We ran HSE06 on the N$_{\mathrm{i}}$–B$_{\mathrm{Ga}}$ center in wurtzite GaN (P6$_{3}$mc, no. 186) (charge 0, spin 1/2, about Cs symmetry, nucleus: Ga with 4 N at 1.94 to 1.97 Å, 4.28 Å from the atom with the most spin, mean of 2 alike) (remark: the isotropic part lacks core polarization) and found that its isotropic ⁶⁹Ga hyperfine coupling a is 13.5 MHz and its axial ⁶⁹Ga hyperfine coupling b (A∥ = a + 2b) is 1.49 MHz.
When the reaction Rh(acac)(cod)* → Rh(CH3C(O)CHC(CH2)O)(cod)* + H* on Rh(111) precovered with 5.1 H per nm² (1.57 nm² cell, acac: acetylacetonate, cod: 1,5-cyclooctadiene) is calculated with RPBE//rev-vdW-DF2, the energy of the transition state less that on the clean surface, both relative to the gas is 0.17 eV.
We ran ωB97M-V//ωB97X-D3(BJ) on the reactant complex of the gas-phase reaction Hf(CH3O)3Cp + HOSiH2OSiH2OH → Hf(OSiH2OSiH2OH)(CH3O)2Cp + CH3OH (singlet; path: direct proton transfer from the second OH; second reactant: a molecular model of a pair of neighbouring silanols; surface modeled: silica) (remark: not checked against measurements) and found that its enthalpy at 298 K relative to the separated reactants is -71.8 kJ/mol.
We ran HSE06 on a Na$_{\mathrm{i}}$ center in ScAl$_{7}$N$_{8}$ (Cm, no. 8) (an ordered alloy) (remark: a lower state may be missing; the carriers may be the host's own; the host's gap may be too narrow; this method missed its lab check) and found that its transition level above valence band (+1/0) is 5.00 eV and its transition level below conduction band (+1/0) is 0.37 eV.